We ran r2SCAN meta-GGA on NbMoNi14 [P4/mmm] and found that its average Bader volume per Nb atom is 11.8 Å³, its average Bader volume per Mo atom is 12.7 Å³ and its average Bader volume per Ni atom is 11.0 Å³.
When Cs1 F6 K1 W1 [P-31c, no. 163] is calculated with r2SCAN+U, the average Bader volume per Cs atom is 38.0 Å³, the average Bader volume per K atom is 20.1 Å³, the average Bader volume per W atom is 11.4 Å³ and the average Bader volume per F atom is 17.5 Å³.